HSE06 hybrid DFT predicts that RbKPdTe2 [Imm2] has a calculated smallest direct band-gap energy E_g,dir of 2.00 eV. As measured, AgI (F-43m) has a density of 5.67 g/cm³ (miersite, calculated from X-ray cell). r²SCAN+D4 predicts that AgI [F-43m] has a density of 5.58 g cm⁻³.